Relaxed structures from a DFT study of Be on Al's site at the As core of the 30° Shockley partial in AlAs (F-43m)

They can include metastable forms and reference structures, such as a clean host or a free molecule. Learned potentials proposed many of the starting structures, and made any amorphous part.

The defect in the dipole's cell (Al287As288Be, charge -2, net moment 1 μB), relaxed in r2SCAN:
576
Lattice="21.4726 -19.6914 0.9582 20.3661 19.6914 -0.876 0 0 16.0645" pbc="T T T"
As 12.512 9.415 -0.38
Al 14.849 10.227 -0.256
Al 28.773 10.254 -0.311
As 17.216 6.138 -0.209
As 24.188 6.134 -0.176
Al 19.54 6.951 -0.175
Al 26.5 6.955 -0.231
As 19.517 9.41 -0.187
As 26.469 9.408 -0.233
Al 21.839 10.228 -0.181
As 14.877 12.692 -0.229
Al 17.211 13.508 -0.152
Al 24.162 13.508 -0.177
Al 24.256 3.678 -0.121
As 21.842 12.685 -0.144
As 17.274 15.968 -0.062
As 24.198 15.963 -0.1
Al 15.218 0.402 0.021
Al 22.071 0.4 0.023
Al 19.61 16.803 -0.038
As 12.98 -0.475 0.083
Al 26.905 -2.862 0.221
Al 12.95 -2.946 0.258
As 29.341 -6.951 0.381
As 10.697 -3.855 0.351
As 31.692 -3.597 0.369
Al 10.742 -6.249 0.456
Al 31.671 -6.083 0.472
As 8.407 -7.007 0.595
Al 6.156 -2.918 0.673
Al 34.048 -2.819 0.827
As 6.154 -0.438 0.867
Al 3.922 0.433 0.962
As 41.259 -0.423 1.07
Al 38.968 0.411 1.132
As 34.21 -0.374 1.227
As 4.239 2.883 1.21
Al 6.61 3.664 1.28
As 6.657 6.135 1.376
Al 34.544 3.753 1.479
As 34.584 6.201 1.516
Al 9.002 6.929 1.548
As 32.235 3.022 1.636
Al 11.346 10.263 1.605
As 9.592 -0.633 1.723
As 11.44 2.811 1.655
As 13.707 6.135 1.703
Al 29.955 7.016 1.659
As 29.939 9.457 1.678
Al 13.759 3.669 1.776
Al 27.723 3.687 1.828
As 20.709 6.135 1.84
As 27.663 6.146 1.771
Al 16.036 6.951 1.786
Al 23.026 6.952 1.832
As 16.023 9.414 1.764
As 22.997 9.408 1.823
Al 18.352 10.229 1.819
Al 25.314 10.228 1.783
As 25.307 12.68 1.817
As 30.079 -0.428 1.918
As 18.459 2.861 1.885
As 25.42 2.86 1.892
Al 20.774 3.677 1.899
As 18.368 12.69 1.857
Al 20.695 13.511 1.874
Al 23.076 16.802 1.931
As 23.255 -0.421 2.037
Al 11.778 0.38 2.01
Al 18.611 0.406 2.04
Al 25.559 0.404 2.003
As 20.748 15.971 1.959
As 16.319 -0.419 2.075
As 18.754 -16.816 2.21
Al 21.072 -15.986 2.173
As 21.141 -13.525 2.249
Al 21.136 -6.148 2.249
As 21.077 -3.691 2.178
Al 16.421 -2.878 2.194
Al 23.393 -2.876 2.181
Al 16.526 -12.686 2.309
Al 23.467 -12.708 2.258
As 16.53 -10.233 2.333
As 23.49 -10.245 2.283
Al 18.842 -9.419 2.286
Al 25.819 -9.433 2.327
As 18.821 -6.963 2.268
As 25.811 -6.971 2.296
Al 14.177 -6.163 2.342
As 14.128 -3.712 2.278
As 28.096 -3.689 2.27
Al 30.42 -2.83 2.305
Al 32.211 0.671 2.303
Al 28.139 -6.148 2.365
Al 9.591 -3.035 2.355
As 30.495 -10.279 2.464
Al 11.895 -9.442 2.456
As 11.881 -7.004 2.476
As 32.84 -6.946 2.511
Al 7.255 -6.19 2.613
Al 35.185 -6.159 2.727
As 7.265 -3.747 2.673
As 35.24 -3.698 2.816
Al 7.517 0.38 2.753
Al 37.596 -2.886 2.913
As 2.824 -0.423 2.97
Al 0.543 0.418 3.032
As 37.813 -0.431 3.12
Al 35.514 0.375 3.219
As 7.826 2.807 3.275
As 35.662 2.857 3.447
Al 33.43 7.009 3.543
Al 10.196 3.584 3.602
As 10.182 6.075 3.583
As 12.514 9.417 3.637
Al 31.143 3.83 3.677
As 31.102 6.262 3.665
Al 12.511 6.937 3.689
Al 28.783 10.259 3.702
As 14.951 2.857 3.823
As 28.887 2.862 3.825
As 17.215 6.135 3.809
As 24.192 6.138 3.838
Al 19.539 6.951 3.843
Al 26.504 6.965 3.783
As 19.519 9.411 3.829
As 26.474 9.419 3.782
Al 14.849 10.234 3.761
Al 21.842 10.231 3.836
As 14.871 12.701 3.79
Al 24.174 13.515 3.841
As 21.947 2.858 3.917
Al 17.274 3.675 3.876
Al 24.254 3.68 3.893
As 21.852 12.691 3.872
Al 17.207 13.512 3.867
As 24.223 15.976 3.915
As 26.688 -0.421 4.045
Al 15.104 0.402 4.048
Al 22.086 0.402 4.033
Al 28.991 0.384 3.963
As 17.265 15.972 3.963
Al 19.601 16.803 3.981
As 12.799 -0.436 4.117
As 19.789 -0.418 4.051
As 22.22 -16.81 4.172
Al 17.598 -15.993 4.233
Al 24.558 -15.988 4.182
As 17.596 -3.693 4.207
As 24.573 -3.697 4.212
Al 19.901 -2.874 4.175
Al 26.895 -2.868 4.245
As 17.667 -13.528 4.303
As 24.628 -13.524 4.266
Al 19.983 -12.705 4.265
Al 26.967 -12.718 4.332
As 20 -10.243 4.292
As 26.997 -10.248 4.346
Al 22.321 -9.427 4.288
As 15.349 -6.969 4.341
As 22.305 -6.967 4.266
Al 24.629 -6.155 4.29
Al 17.654 -6.148 4.276
Al 12.955 -2.894 4.277
As 13.064 -10.242 4.444
Al 15.37 -9.42 4.353
Al 29.333 -9.428 4.45
As 29.345 -6.949 4.397
As 31.706 -3.589 4.381
Al 10.707 -6.157 4.476
Al 31.675 -6.079 4.486
As 10.659 -3.694 4.466
As 8.401 -6.988 4.613
Al 6.185 -2.89 4.724
Al 34.085 -2.85 4.83
As 6.391 -0.424 4.82
Al 4.077 0.408 4.938
Al 32.28 0.67 4.892
As 41.214 -0.423 5.101
Al 38.92 0.412 5.169
As 4.265 2.87 5.215
As 34.417 -0.442 5.263
Al 6.627 3.655 5.282
As 6.666 6.13 5.379
Al 34.566 3.761 5.479
As 34.591 6.208 5.533
Al 9.008 6.925 5.561
Al 11.347 10.265 5.622
As 11.415 2.804 5.683
As 32.278 3.001 5.656
As 13.701 6.127 5.723
Al 29.95 7.028 5.69
As 29.936 9.468 5.701
Al 13.742 3.657 5.801
Al 27.713 3.692 5.817
As 27.659 6.151 5.784
Al 16.032 6.947 5.802
Al 23.028 6.951 5.847
As 16.023 9.411 5.778
As 22.997 9.408 5.84
Al 18.352 10.228 5.835
Al 25.313 10.227 5.802
As 25.305 12.678 5.84
As 18.461 2.862 5.902
As 25.411 2.861 5.906
Al 20.776 3.677 5.916
As 20.711 6.135 5.857
As 18.372 12.688 5.87
Al 20.699 13.512 5.888
Al 23.084 16.809 5.944
As 30.274 -0.362 5.961
Al 18.608 0.406 6.037
Al 25.526 0.404 6.033
As 20.756 15.972 5.969
As 16.314 -0.418 6.054
As 23.23 -0.424 6.063
Al 11.642 0.373 6.14
As 18.744 -16.816 6.227
Al 21.066 -15.987 6.19
As 21.069 -3.692 6.2
Al 16.419 -2.874 6.206
Al 23.385 -2.878 6.2
As 21.14 -13.525 6.265
Al 16.531 -12.681 6.325
Al 23.465 -12.703 6.274
As 23.493 -10.241 6.298
Al 18.842 -9.416 6.305
Al 25.823 -9.428 6.343
As 18.817 -6.96 6.289
As 25.82 -6.963 6.311
Al 14.176 -6.156 6.35
Al 21.132 -6.148 6.268
As 14.125 -3.703 6.286
As 28.122 -3.668 6.282
Al 30.45 -2.793 6.318
As 16.53 -10.228 6.355
Al 28.151 -6.134 6.38
As 30.498 -10.282 6.479
Al 11.893 -9.435 6.457
As 11.876 -6.994 6.458
As 32.838 -6.945 6.528
Al 7.25 -6.192 6.647
Al 9.559 -2.967 6.579
As 7.25 -3.752 6.724
Al 35.182 -6.158 6.754
As 35.23 -3.695 6.858
Al 37.585 -2.879 6.94
As 2.874 -0.415 6.93
Al 7.431 0.405 6.939
As 9.595 -0.588 6.959
Al 0.58 0.416 7.01
As 37.765 -0.419 7.176
Al 35.466 0.436 7.305
As 7.788 2.843 7.31
As 35.662 2.895 7.473
Al 10.173 3.583 7.628
As 10.177 6.076 7.603
Al 33.425 7.016 7.558
Al 31.12 3.767 7.667
As 31.111 6.217 7.671
Al 12.506 6.937 7.706
As 12.514 9.417 7.653
Al 28.774 10.259 7.724
As 14.959 2.855 7.84
As 28.853 2.887 7.831
As 17.217 6.14 7.825
Al 26.5 6.957 7.803
As 19.518 9.412 7.846
As 26.47 9.411 7.801
Al 14.851 10.229 7.777
As 14.879 12.694 7.804
Al 29.026 0.437 7.913
As 21.945 2.857 7.937
Al 17.274 3.681 7.891
Al 24.255 3.679 7.912
As 24.188 6.135 7.857
Al 19.54 6.953 7.859
Al 21.84 10.23 7.853
As 21.846 12.689 7.89
Al 17.215 13.51 7.881
Al 24.166 13.513 7.863
As 24.2 15.97 7.939
As 26.725 -0.411 8.03
As 17.282 15.97 7.971
Al 19.62 16.804 7.997
As 12.926 -0.44 8.123
As 19.757 -0.416 8.074
Al 15.182 0.399 8.067
Al 22.063 0.4 8.057
As 22.229 -16.812 8.18
Al 24.567 -15.992 8.188
As 17.578 -3.686 8.231
As 24.582 -3.691 8.224
Al 19.887 -2.872 8.195
Al 17.607 -15.986 8.256
As 17.671 -13.523 8.32
As 24.632 -13.527 8.275
Al 19.986 -12.703 8.282
Al 26.972 -12.727 8.341
As 20.005 -10.242 8.307
Al 22.325 -9.426 8.304
As 22.31 -6.965 8.28
Al 24.634 -6.151 8.304
Al 17.642 -6.143 8.294
Al 12.971 -2.901 8.31
Al 26.905 -2.861 8.253
As 26.998 -10.254 8.36
Al 15.359 -9.413 8.37
As 15.332 -6.959 8.362
As 29.342 -6.953 8.413
As 31.692 -3.597 8.401
As 13.046 -10.223 8.465
Al 29.332 -9.433 8.464
Al 10.742 -6.244 8.511
Al 31.671 -6.083 8.504
As 10.728 -3.835 8.53
As 8.406 -6.997 8.635
Al 6.148 -2.875 8.764
Al 34.049 -2.819 8.859
As 6.217 -0.408 8.913
Al 3.964 0.425 8.99
As 41.275 -0.423 9.101
Al 38.979 0.41 9.164
As 4.24 2.881 9.241
As 34.21 -0.375 9.259
Al 6.607 3.668 9.312
As 6.657 6.139 9.406
Al 34.544 3.753 9.509
As 34.585 6.201 9.545
Al 9.004 6.925 9.581
Al 11.347 10.263 9.639
As 11.427 2.806 9.696
As 32.236 3.023 9.667
As 13.703 6.132 9.738
Al 29.955 7.022 9.692
As 29.938 9.464 9.713
Al 13.744 3.663 9.812
As 27.664 6.148 9.804
Al 16.033 6.949 9.819
As 16.023 9.413 9.797
Al 25.312 10.229 9.819
As 30.079 -0.428 9.949
As 18.454 2.86 9.92
As 25.42 2.861 9.924
Al 20.77 3.676 9.933
Al 27.723 3.689 9.86
As 20.707 6.134 9.874
Al 23.025 6.952 9.865
As 22.996 9.408 9.857
Al 18.352 10.229 9.853
As 18.37 12.69 9.89
As 25.306 12.68 9.855
Al 20.698 13.513 9.909
Al 25.559 0.404 10.034
As 20.757 15.973 9.996
Al 23.089 16.805 9.98
As 9.538 -0.614 10.053
As 16.295 -0.415 10.12
As 23.255 -0.421 10.066
Al 11.711 0.369 10.098
Al 18.593 0.404 10.077
As 18.759 -16.817 10.241
Al 21.077 -15.989 10.203
As 21.076 -3.691 10.208
Al 16.406 -2.872 10.241
Al 23.392 -2.876 10.211
As 21.145 -13.527 10.279
Al 16.526 -12.685 10.34
Al 23.47 -12.71 10.288
As 23.492 -10.247 10.314
Al 18.842 -9.418 10.317
As 18.82 -6.962 10.297
As 25.812 -6.973 10.327
Al 21.135 -6.148 10.28
As 14.109 -3.693 10.339
As 28.097 -3.69 10.301
Al 30.42 -2.83 10.337
Al 32.211 0.671 10.334
As 16.53 -10.232 10.363
Al 25.821 -9.435 10.357
Al 14.164 -6.146 10.38
Al 28.14 -6.149 10.396
As 30.497 -10.281 10.497
Al 11.889 -9.421 10.501
As 11.866 -6.978 10.541
As 32.84 -6.946 10.544
Al 9.582 -2.976 10.561
Al 7.252 -6.186 10.666
As 7.26 -3.749 10.731
Al 35.185 -6.159 10.76
As 35.242 -3.698 10.848
Al 37.598 -2.886 10.944
Al 7.52 0.388 10.901
As 2.85 -0.419 11.004
As 37.815 -0.431 11.148
Al 0.562 0.415 11.063
Al 35.516 0.374 11.248
As 7.801 2.831 11.322
As 35.664 2.856 11.477
Al 10.175 3.574 11.638
As 10.179 6.07 11.62
Al 33.431 7.006 11.572
Al 31.143 3.83 11.708
As 31.102 6.261 11.695
Al 12.505 6.932 11.722
As 12.513 9.414 11.67
Al 28.784 10.268 11.739
As 17.211 6.131 11.842
Al 26.504 6.968 11.816
As 26.476 9.421 11.816
Al 14.847 10.231 11.794
As 14.87 12.699 11.822
As 14.94 2.848 11.858
As 21.947 2.858 11.949
As 28.887 2.862 11.856
Al 17.264 3.67 11.91
Al 24.254 3.681 11.925
As 24.193 6.139 11.87
Al 19.536 6.949 11.876
As 19.518 9.409 11.862
Al 21.841 10.231 11.87
As 21.852 12.69 11.906
Al 17.206 13.511 11.899
Al 24.175 13.518 11.882
Al 28.992 0.384 11.994
As 17.263 15.971 11.995
As 24.239 15.977 11.963
Al 19.599 16.803 12.013
As 19.791 -0.419 12.077
As 26.689 -0.421 12.075
Al 15.078 0.392 12.108
Al 22.088 0.402 12.062
As 22.223 -16.812 12.205
Al 24.559 -15.989 12.214
As 17.6 -3.695 12.238
As 24.574 -3.698 12.242
Al 19.903 -2.875 12.206
As 12.768 -0.436 12.208
Al 17.6 -15.994 12.263
As 17.668 -13.529 12.332
As 24.629 -13.524 12.298
Al 19.984 -12.706 12.295
As 20.001 -10.244 12.322
Al 22.322 -9.428 12.318
As 22.306 -6.968 12.296
Al 24.63 -6.156 12.321
Al 17.653 -6.149 12.306
Al 12.887 -2.901 12.345
Al 26.895 -2.869 12.276
Al 26.967 -12.718 12.364
As 26.997 -10.247 12.379
Al 15.37 -9.419 12.382
As 15.348 -6.969 12.368
As 29.345 -6.949 12.428
As 31.706 -3.589 12.413
As 13.066 -10.247 12.472
Al 29.333 -9.428 12.481
Al 31.675 -6.079 12.518
Al 10.693 -6.086 12.551
As 8.405 -6.983 12.657
As 10.592 -3.636 12.685
Al 6.219 -2.911 12.815
Al 34.085 -2.85 12.861
As 6.365 -0.434 12.916
Al 32.28 0.67 12.922
Al 4.067 0.41 13.003
As 41.214 -0.422 13.126
Al 38.92 0.412 13.198
As 34.418 -0.442 13.292
As 4.258 2.874 13.255
Al 6.616 3.667 13.322
As 6.661 6.138 13.419
Al 34.567 3.757 13.508
As 34.593 6.204 13.56
Al 9.005 6.929 13.592
As 11.383 2.76 13.728
As 32.278 3 13.687
Al 29.95 7.025 13.721
As 29.937 9.463 13.732
Al 11.346 10.264 13.653
Al 13.72 3.631 13.833
Al 27.713 3.691 13.849
As 13.689 6.107 13.756
As 27.659 6.149 13.816
Al 16.022 6.936 13.834
As 16.017 9.402 13.811
Al 25.318 10.235 13.834
As 18.463 2.861 13.932
As 25.412 2.86 13.937
Al 20.777 3.678 13.947
As 20.712 6.135 13.888
Al 23.029 6.954 13.879
As 23.001 9.41 13.872
Al 18.348 10.222 13.867
As 18.368 12.683 13.902
As 25.317 12.686 13.873
Al 20.694 13.509 13.92
As 30.274 -0.362 13.993
As 20.748 15.969 14.002
Al 23.075 16.803 13.977
As 16.336 -0.425 14.081
As 23.233 -0.425 14.092
Al 18.622 0.405 14.066
Al 25.528 0.403 14.063
Al 21.065 -15.987 14.221
As 21.074 -3.693 14.229
Al 16.424 -2.882 14.237
Al 23.388 -2.878 14.23
As 18.743 -16.815 14.259
As 21.139 -13.524 14.296
Al 23.465 -12.703 14.305
As 23.492 -10.24 14.33
Al 18.844 -9.419 14.335
As 18.82 -6.963 14.317
As 25.82 -6.962 14.343
Al 21.134 -6.15 14.298
As 14.136 -3.715 14.311
As 28.122 -3.668 14.314
Al 30.45 -2.793 14.349
Al 11.59 0.326 14.268
Al 16.532 -12.683 14.355
As 16.532 -10.231 14.382
Al 25.823 -9.428 14.376
Al 14.175 -6.164 14.381
Al 28.15 -6.133 14.411
As 30.496 -10.28 14.512
Al 11.895 -9.445 14.484
As 11.883 -7.014 14.483
As 32.837 -6.945 14.561
Al 7.259 -6.147 14.682
Be 9.54 -3.017 14.7
Al 35.18 -6.158 14.786
As 7.386 -3.721 14.767
As 35.227 -3.696 14.89
Al 37.581 -2.878 14.971
As 2.844 -0.418 14.972
Al 0.56 0.418 15.046
Al 7.408 0.392 15.012
As 9.526 -0.763 15.232
As 37.763 -0.419 15.205
Al 35.465 0.436 15.336
As 7.786 2.834 15.345
As 35.661 2.895 15.506
As 10.173 6.08 15.636
Al 33.428 7.005 15.588
Al 10.166 3.591 15.66
Al 31.12 3.764 15.699
As 31.111 6.212 15.702
Al 12.504 6.935 15.737
Al 29.026 0.436 15.945
As 14.962 2.852 15.867
As 28.853 2.885 15.863
Al 17.277 3.68 15.92
As 21.947 2.857 15.967
As 19.77 -0.418 16.103
As 26.725 -0.412 16.063
As 22.223 -16.81 16.215
Al 24.56 -15.988 16.223
Al 19.897 -2.874 16.225
Al 17.605 -15.986 16.287
As 24.628 -13.524 16.31
Al 19.985 -12.703 16.314
As 20.004 -10.242 16.339
Al 22.324 -9.425 16.336
As 22.31 -6.965 16.313
Al 24.634 -6.151 16.336
Al 17.648 -6.149 16.324
As 17.592 -3.693 16.256
As 24.582 -3.691 16.256
As 17.67 -13.523 16.352
Al 26.968 -12.723 16.378
As 26.996 -10.251 16.395
Al 15.363 -9.421 16.4
As 15.341 -6.97 16.388
As 13.053 -10.238 16.489
Al 29.33 -9.43 16.496
